Computed values

Q: What does PBE give for tetragonal Li2Sc3Pd3 (P4mm)?
A: The formation energy is -0.62 eV/atom.

Task: estimate the HSE06 result for tetragonal ordered Ba0.5Ca0.5HfO3 (I-42m).
Answer: computed least direct gap 5.73 eV

Q: What does PBE give for DyNi4B4 (P42/n)?
A: The shear modulus is 74 GPa and the Young's modulus is 196 GPa.

Task: estimate the r2SCAN result for Cu2FeGaS4 (P2221).
Answer: computed band gap 0.61 eV

Q: What does PBE give for orthorhombic AgBiSCl2 (Cmcm)?
A: The formation energy is -0.64 eV/atom.

Q: What does r2SCAN+U give for monoclinic Na4Co2Ge3O10 (C2/m)?
A: The formation energy is -1.83 eV/atom.

Q: What does r2SCAN+rVV10 give for rhombohedral NiMn2GeO6 (R-3)?
A: The computed least direct gap is 1.03 eV.

Task: estimate the r2SCAN result for cubic Cs2CeInCl6 (Fm-3m).
Answer: largest atomic moment 1.00 μB, magnetisation 0.03 T and lead of parallel spins over the best other order 0.0 meV per magnetic atom

Q: What does r2SCAN+rVV10 give for monoclinic strontium cyanate (C2)?
A: The computed band gap is 2.29 eV.

Q: What does r2SCAN give for monoclinic Y2CdO2Br4 (P21/m)?
A: The volume is 24.1 Å³/atom.

Q: What does PBE give for hexagonal CaNi2 (P63/mmc)?
A: The formation energy is -0.17 eV/atom.

Q: What does r2SCAN give for orthorhombic MnCoSi4 (Pmmm)?
A: The magnetic moment is 0.00 μB/atom.

Task: estimate the r2SCAN with spin-orbit coupling, self-consistent result for tetragonal Ba3FeOsO7 (I4mm).
Answer: self-consistent anisotropy constant K in r2SCAN 5.96 MJ/m³ and self-consistent anisotropy energy per magnetic atom in r2SCAN 3.274 meV

Q: What does r2SCAN+rVV10 give for tetragonal germanium tetrahydride (I41)?
A: The magnetic moment is 0.00 μB/atom.

Q: What does r2SCAN+U give for tetragonal Sr3MnO5 (P4/mmm)?
A: The magnetic moment is 0.00 μB/atom.

Q: What does r2SCAN+rVV10 give for NbI2Br2 (Cm)?
A: The density is 5.14 g/cm³, the energy above competing phases is 30 meV/atom and the cohesive energy is 3.33 eV/atom.

Q: What does r2SCAN give for MnAgAs (P63mc)?
A: The largest atomic moment is 4.08 μB, the magnetisation is 0.00 T and the lead of parallel spins over the best other order is -144 meV per magnetic atom.

Task: estimate the PBE result for orthorhombic Ca3PN (Pnma).
Answer: density 2.60 g/cm³, energy above competing phases -94 meV/atom and cohesive energy 3.96 eV/atom

Task: estimate the r2SCAN result for tetragonal SrEuSe2 (I41/amd).
Answer: volume 29.9 Å³/atom

Q: What does PBE give for orthorhombic RbPr2CuSe4 (Cmcm)?
A: The density is 5.31 g/cm³ and the energy above competing phases is -17 meV/atom.

Task: estimate the r2SCAN result for Ce2Ir5B2 (R-3m) (remark: the magnetic order is undecided).
Answer: largest atomic moment 0.58 μB, magnetisation 0.07 T, size of the spin polarisation at Fermi level 8 % and lead of parallel spins over the best other order 3 meV per magnetic atom

Task: estimate the PBE result for orthorhombic La4O4Se3 (Amm2).
Answer: shear modulus 30 GPa and Young's modulus 80 GPa

Task: estimate the r2SCAN+U result for MnSiF6 (R-3).
Answer: computed least direct gap 5.75 eV

Q: What does PBE0 give for monoclinic Sr3Sm2Zr4F28 (P21/c) (remark: 4f levels left out)?
A: The computed band gap is 9.03 eV.

Task: estimate the HSE06 under pressure (with r2SCAN+rVV10's cells and pressures) result for orthorhombic Ba4NAt4Cl (I222).
Answer: least direct HSE06 gap's slope with the logarithm of the volume 0.47 eV

Q: What does r2SCANh give for magnesia?
A: The computed band gap is 6.64 eV.
When MgO (Fm-3m) is measured, the band gap is 7.8 eV (direct).

Q: What does r2SCAN give for CrNiP4 (P21212)?
A: The shear modulus is 75.5 GPa and the Young's modulus is 188 GPa.

Q: What does r2SCAN+rVV10 give for orthorhombic La(OH)Se·2H2O (Amm2)?
A: The magnetic moment is 0.00 μB/atom.

Q: What does r2SCAN give for tetragonal chromium monoxide (P42/mmc)?
A: The density is 4.90 g/cm³ and the cohesive energy is 5.11 eV/atom.

Q: What does PBEsol+U+V (U and V by linear response) give for monoclinic rubidium hexafluorocobaltate(III) (C2/m) (element: Co)?
A: The largest moment of an atom by PBEsol+U+V is 3.05 μB.

Task: estimate the r2SCAN+rVV10 result for RbAuS (C2/c).
Answer: density 5.17 g/cm³, energy above competing phases 48 meV/atom and cohesive energy 3.38 eV/atom

Q: What does r2SCAN give for monoclinic NiMo2O7 (C2/c)?
A: The computed band gap is 1.70 eV.